With DFT-r2SCAN, we obtain for V5CrGa2 (I4/mmm) a vanadium 3d occupation number per atom of 3.9, a centre of gravity of the occupied V 3d states with respect to the Fermi energy of -1.82 eV, a chromium 3d occupation number per atom of 5.2, a centre of gravity of the occupied Cr 3d states with respect to the Fermi energy of -1.92 eV, a gallium 4s occupation number per atom of 1.1 and a centre of gravity of the occupied Ga 4s states with respect to the Fermi energy of -7.31 eV.
Calculations on Cs₂ZrSb₂ (Ibam) with r2SCAN+rVV10 yield an antimony 5p occupation number per atom of 4.2 and an occupied Sb 5p band center relative to the valence band maximum of -1.56 eV.